DFT results

| Formula | Symmetry | Method | Remark | Result |
|---|---|---|---|---|
| As2KNpO8 | C2/m | DFT-HSE06 | - | calculated band gap 2.96 eV |
| H2SSi | Pmmn | r2SCAN + SOC | - | r2SCAN band gap with spin-orbit coupling 3.63 eV |
| Al2O12P3Rb3 | Cmc2_1 | DFT-r2SCAN | - | electron effective mass 0.52 m_0 |
| zirconium niobium germanide ZrNb2Ge2 | P4/mbm | DFT-r2SCAN | - | N_4d(E_F) of Zr in states/(eV·Zr atom) 0.38; N_4d(E_F) of Nb in states/(eV·Nb atom) 0.39; N_4s(E_F) of Ge in states/(eV·Ge atom) 0.003; N_4p(E_F) of Ge in states/(eV·Ge atom) 0.044 |
| chromium thorium nitride CrTh3N6 | Cmc2_1 | DFT-r2SCAN | - | VB1–VB2 splitting 0.04 eV |
| dysprosium osmium boride Dy2OsB6 | Pbam | DFT-r2SCAN | 4f levels left out | calculated energy gap including spin-orbit interaction 0.00 eV |
| ErLi2S4Sb | P2/m | DFT-HSE06 | 4f levels left out | calculated direct gap E_g^dir 2.43 eV; calculated energy gap including spin-orbit interaction 1.99 eV; calculated smallest direct gap including spin–orbit coupling (SOC) 2.38 eV |
| cesium tin antimonide Cs2SnSb2 | Ibam | r2SCAN+rVV10 | - | 5p orbital population per Cs atom (occupied states) 6.0; centroid of the occupied Cs 5p PDOS (E_VBM = 0) -9.46 eV; 5s orbital population per Sn atom (occupied states) 1.4; centroid of the occupied Sn 5s PDOS (E_VBM = 0) -7.61 eV; 5p orbital population per Sn atom (occupied states) 2.5; 5s orbital population per Sb atom (occupied states) 1.7 |
| FePt5Cu2 intermetallic | I4/mmm | DFT-r2SCAN | - | average Bader charge of Fe 1.05 e; average Bader charge of Pt -0.36 e; average Bader charge of Cu 0.37 e |
| sodium bismuth indium sulfide Na4BiIn3S8 | R-3m | DFT-r2SCAN | - | nearest-neighbour bond length d(In–S) 2.66 Å; nearest-neighbour bond length d(Bi–S) 2.78 Å; nearest-neighbour bond length d(Na–S) 2.82 Å |
| rubidium potassium silver phosphide RbK2Ag3P2 | R-3m | DFT-r2SCAN | - | r2SCAN gap without SOC 1.34 eV |
| C14H18Cl2N2S2 | P2_1/c | DFT-HSE06 | - | calculated band gap 3.19 eV |
| La3Ag2Ga | P4/mmm | DFT-r2SCAN | - | C_abs/V of a small sphere in water (400–700 nm) 22 μm²/μm³; C_abs/V of a small sphere in water (700–1350 nm) 5.1 μm²/μm³ |
| yttrium rhodium silicide YRh2Si | Cmcm | DFT-r2SCAN | - | Y-site V_zz -2.99 ×10²¹ V/m²; electric field gradient asymmetry η at the yttrium nucleus 0.42; Si-site V_zz -2.35 ×10²¹ V/m²; electric field gradient asymmetry η at the silicon nucleus 0.07 |
| potassium silver hafnium sulfide KAgHfS3 | P2_1/m | DFT-r2SCAN | - | Hf-site V_zz -11.4 ×10²¹ V/m²; electric field gradient asymmetry η at the hafnium nucleus 0.80; size of the Hf NMR quadrupolar coupling C_Q 925 MHz; highest ν_NQR(Hf) 185 MHz |
| lanthanum platinum aluminum silicide La2PtAl6Si4 | R-3m | DFT-r2SCAN | - | N_5d(E_F) of La in states/(eV·La atom) 0.49; N_4f(E_F) of La in states/(eV·La atom) 0.064; N_5d(E_F) of Pt in states/(eV·Pt atom) 0.084; N_3p(E_F) of Al in states/(eV·Al atom) 0.14; N_3p(E_F) of Si in states/(eV·Si atom) 0.14 |
| francium sodium manganese chloride Fr3NaMn2Cl8 | P-3m1 | r2SCAN+U+rVV10 | - | mean Bader basin volume V_Bader of Fr 43.3 Å^3; mean Bader basin volume V_Bader of Na 8.9 Å^3; mean Bader basin volume V_Bader of Mn 14.0 Å^3; mean Bader basin volume V_Bader of Cl 35.9 Å^3 |
| N2SeZr2 | P-3m1 | DFT-HSE06 | - | calculated band gap 1.14 eV |
| magnesium nickel phosphide Mg2Ni12P7 | P-3 | DFT-r2SCAN | - | N_3d(E_F) of Ni in states/(eV·Ni atom) 0.75; N_3p(E_F) of P in states/(eV·P atom) 0.52 |
| MgIr2Ga intermetallic | Fm-3m | DFT-r2SCAN | - | volume per atom 14.1 Å³/atom |
| CaPd2Al | Pmmn | DFT-r2SCAN | - | nearest-neighbour bond length d(Pd–Al) 2.54 Å; nearest-neighbour bond length d(Ca–Pd) 3.09 Å |
| C14H17IO3 | P-1 | r2SCAN+rVV10 | - | average Bader charge of C 0.19 e; average Bader charge of H 0.05 e; average Bader charge of O -1.19 e; average Bader charge of I 0.11 e |
| lanthanum palladium antimonide LaPdSb3 | Pbcm | r2SCAN+rVV10 | - | 5s orbital population per Sb atom (occupied states) 1.6; centre of gravity of the occupied Sb 5s states with respect to the Fermi energy -9.34 eV; 5p orbital population per Sb atom (occupied states) 3.3; centre of gravity of the occupied Sb 5p states with respect to the Fermi energy -2.90 eV |
| Y2FeNi | Amm2 | DFT-r2SCAN | - | mean Bader basin volume V_Bader of Y 18.0 Å^3; mean Bader basin volume V_Bader of Fe 24.7 Å^3; mean Bader basin volume V_Bader of Ni 24.7 Å^3 |